First-principles data

Within optB86b-vdW, an antiparallel bilayer of GaSe-type AlTe on InSe in AbbA CbbC stacking (bottom-up stacking notation, uppercase anions, strained into a commensurate 1×1 cell) (remark: not checked against measurements) is found to have an absolute VBM position (referenced to the vacuum above) of -5.347 eV and an E_CBM − E_vac (top side) of -4.335 eV.
the insertion SiH2I2(g) + SiH2(g) → SiH2ISiH2I(g) was studied in collision theory for hard spheres 5 Å across (remark: not checked against measurements; no saddle was found, and the real rate may be far lower; may be far slower at low pressure), where its base-10 logarithm of an upper limit to the limiting high-pressure rate constant k_∞ in cm³ molecule⁻¹ s⁻¹ at 100 °C equals -9.4, its base-10 logarithm of an upper limit to the limiting high-pressure rate constant k_∞ in cm³ molecule⁻¹ s⁻¹ at 200 °C equals -9.3, its base-10 logarithm of an upper limit to the limiting high-pressure rate constant k_∞ in cm³ molecule⁻¹ s⁻¹ at 300 °C equals -9.3 and its base-10 logarithm of an upper limit to the limiting high-pressure rate constant k_∞ in cm³ molecule⁻¹ s⁻¹ at 400 °C equals -9.2.
Within transition-state theory on optB88-vdW//r2SCAN+rVV10, the reaction O-H* + Hf(NMe2)4 → O-Hf(NMe2)3* + HNMe2 (Hf(NMe2)4 = tetrakis(dimethylamido)hafnium) at a full inhibitor layer of acetic acid (bound by AcOH + OH* → C2H3O2* + H2O; 3.4 per nm²), less one molecule per cell, on amorphous SiO2 with 4.1×10¹⁴ OH/cm² (1.45 nm² supercell, gas pressure 10 Pa) (remark: not checked against measurements; one patch of a glass that a learned potential made; the slab has a lower form; with estimated vibrations) is found to have an Arrhenius activation energy for desorption of the gaseous product at 250 °C of 0.92 eV and a log10(k_des/s⁻¹) of the gaseous product at 250 °C of 8.0.
Within HSE, defect complex V_O + 2 H near the heterointerface of an amorphous Al2O3 film on amorphous InGaZnO4 (6.6 Å into the a-InGaZnO4 from interface 2) (remark: one site in one model; includes a wider rearrangement of the stack; not checked against measurements) is found to have a binding energy, positive = bound, referenced to 2 separate H interstitial atoms 4.7 Å into the amorphous InGaZnO4, at E_F = E_C(a-InGaZnO4) of -0.93 eV.
Within r2SCAN on HSE06 geometries, a Li dopant on a Zn site in InGaZnO4 (indium gallium zinc oxide) (P2/m) (Ga and Zn ordered in rows, charge +1, spin 1, about C1 symmetry, nucleus: O with 1 Ga at 1.91 Å, 1 Li at 1.97 Å and 1 Zn at 2.03 Å, with the most spin, mean of 2 alike) (remark: in a test radical the isotropic part was over 25% off the all-electron value) is found to have a Fermi contact hyperfine coupling a_iso of ¹⁷O of -42.1 MHz and an axial component of the ¹⁷O hyperfine tensor, (A∥ − A_iso)/2 of -51.3 MHz.
Within rev-vdW-DF2, AlBrI3 adsorbed on the Al-terminated Al3Ti(110) surface (remark: this method missed its lab check) is found to have a formation energy taking Al(s), HBr(g), HI(g) and H2(g) as the reference states of -5.74 eV.
Within r²SCAN, B bound to the Si vacancy in TiSi (titanium monosilicide) (Pnma) (2 Si and 7 Ti around the boron atom) (remark: not checked against measurements) is found to have an interstitial B–vacancy binding energy without zero-point correction (positive = attractive) of 3.73 eV and a vacancy trapping energy of interstitial boron with zero-point correction (positive when trapping is favorable) of 3.76 eV.
A surface Mo atom (bonded to 2 O and 10 Mo, and to O of the adsorbate; 1.1 Å below the adsorbate-free surface's top heavy atom) beside intact adsorbed tricarbonyl(1,3-cyclohexadiene)ruthenium on Mo(110) with one threefold-site O atom per two top-layer Mo atoms (2×1 periodicity) (coverage 0.89 × 10¹⁴ cm⁻²) was studied in r2SCAN on r2SCAN+rVV10 geometries (remark: at best metastable, as a reacted form is lower), where its ground-state q_Bader(Mo) equals 0.79 e and its Q_Bader of Mo (final state, incl. core-hole charge) equals 0.33 e.
cubic zinc-blende GaN with 8.33% of the cations substituted by Sr and 8.33% by Ti (0 GPa, Ga40Sr4Ti4N48 quasirandom supercell, single configuration) was studied in r²SCAN (remark: not checked against measurements), where its lattice constant a equals 4.590 Å.
gaseous (CH3)2NCHCH2CH3 was studied in ωB97M-V//ωB97X-D3(BJ) (remark: not checked against measurements), where its IP_ad equals 5.02 eV.
The initial uptake of RuO4 after the inhibitor trimethoxy(phenyl)silane (100 Pa; a full layer wherever it stays) on TiN(100) (bare) vs. a-Si3N4 (NH2: 4.3 nm⁻², NH: 4.3 nm⁻²) (p_precursor = 10 Pa) was studied in transition-state theory on r2SCAN+rVV10 (no better than guessing on published processes) (remark: this method missed its lab check on sticking probabilities; first steps on ideal surfaces, not a film's selectivity; one patch of a glass that a learned potential made; the limits are for a further step that takes 1 s or no time; the slab has a lower form; this approach missed its lab check on selectivity; uptake on TiN(100) may be too high), where its lower bound on log10 of the TiN(100):Si3N4 uptake-rate ratio at 150 °C equals 7.5, its lower bound on log10 of the TiN(100):Si3N4 uptake-rate ratio at 250 °C equals 6.9, its lower bound on log10 of the TiN(100):Si3N4 uptake-rate ratio at 350 °C equals 6.4, its upper bound on log10(r_TiN(100)/r_Si3N4) at 150 °C equals 10.4, its upper bound on log10(r_TiN(100)/r_Si3N4) at 250 °C equals 9.2 and its upper bound on log10(r_TiN(100)/r_Si3N4) at 350 °C equals 8.4.
An ordered monolayer of the phosphonic acid C2H7O3P (R-PO(OH)2 → RPO3H* + H*, R = ethyl, H* on a surface anion) on ZrO2(-111) (monoclinic, clean surface) (surface density 2.25 molecules per nm², 1 in each cell) was studied in rev-vdW-DF2 (remark: this kind of calculation missed its lab check; protons moved, so the layer isn't quite the equation's product), where its adlayer thickness from the outermost atom of the uncoated surface to that of the adsorbates, disregarding hydrogen equals 4.0 Å.
tetragonal (P42/nmc) ZrO2 with Sb on 6.25% of the cation sites and compensating vacancies on 1.56% of the O sites (stress-free, one quasi-random Zr30Sb2O63 cell) was studied in DFT-LDA (remark: not checked against measurements), where its calculated E_g (counting any defect levels) equals 2.71 eV.
gaseous WSCl4 (name: tetrachlorosulfidotungsten) was studied in r2SCAN-D4//ωB97X-D3(BJ) (remark: not checked against measurements), where its IP_ad equals 9.73 eV, its electron affinity (vertical) equals 2.97 eV, its adiabatic electron affinity E_ea equals 3.19 eV and its vertical detachment energy (VDE) of the anion equals 3.32 eV.
rutile-structured TiO2 with Ti-site co-substitution of 1 Ga and 1 V per 8-f.u. supercell (lowest-energy configuration found, relaxed to zero stress, space group P1, parent rutile axes with a ≤ b) was studied in r2SCAN+rVV10 (remark: not checked against measurements; the cell is polar, so this may be a frozen ferroelectric's response; undoped rutile TiO2 comes out much too soft; includes local shifts around the defects), where its P_ionic from formal oxidation states equals 13.6 μC/cm2.
Within optB88-vdW//rev-vdW-DF2, the surface reaction Si2H6_ads + Br_ads → SiH3SiH2_ads + HBr_ads on Si-terminated C54-TiSi2(111) (remark: the same calculation in rev-vdW-DF2 missed its lab check) is found to have an activation energy relative to the separately adsorbed reactants of 1.06 eV.